Simulation summary

| compound | theory | shortest Ga–C bond distance to the departing ligand in the reactant [Å] | d_max(Ga-C) to the leaving ligand in the reactant [Å] | total Wiberg-Mayer bond index to the leaving ligand | net charge on the dissociating ligand in the undissociated reactant from Bader analysis [e] | vertical bond dissociation energy, electronic energy only [kJ/mol] |
|---|---|---|---|---|---|---|
| gas-phase reaction Ga(EtCp) → Ga + EtCp | PBE0-D3(BJ) | 2.406 | 2.426 | 1.29 | -0.49 | 369 |